HSE06 on r2SCAN geometries predicts that an O atom (bonded to 2 Ga and 1 Zn at 1.85 to 1.97 Å) in amorphous In-Ga-Zn-O (In:Ga:Zn = 1:4:1) (non-defective cell, melt-quench realization 6) (remark: such values missed their lab check; a learned potential made the glass) has a ¹⁷O NMR quadrupolar coupling parameter C_Q of 5.08 MHz.

GGA-PBEsol predicts that the band of the antisymmetric Mo-N stretch of NH2 bonded to two Mo (one mode per cell) at the reacting site before the step NH2* → NH* + H* (earlier: NH2 is adsorbed alone) on bare Mo(110) (1.1 nm² cell) (remark: not checked against measurements) has an integrated IR absorption intensity per cell, polarised along the surface normal of 0.0 km/mol.

HISS gives a vacancy–Ge defect pair (V$_\text{O}$–Ge$_\text{Si}$) in quartz (SiO$_{2}$) (P3$_{2}$21) (net spin moment: 0 μB for charge 0, 1 μB for charge -1) (remark: the same atoms are lower as another defect; such barriers missed their lab check, and real ones can be far lower) a height of the crossing point above the initial-state minimum in the configuration coordinate diagram, electron capture at q = 0 of 0.15 eV.

r2SCAN molecular dynamics predicts that the recoil ejection of H from the surface of (2×1) Si(100) dimer surface with NH$_{2}$–dimer–H units, NH$_{2}$ consistently on the same side of the row (1.18 nm² slab at 0 K, H launched along the outward normal from 0.89 Å below the top atom, 1 bond to substrate Si) (remark: this method missed its lab check on differences between elements' cohesive energies) has a minimum recoil energy for ejection of 3.59 eV and a ratio of the recoil energy threshold to the removal energy with atoms held fixed of 1.03.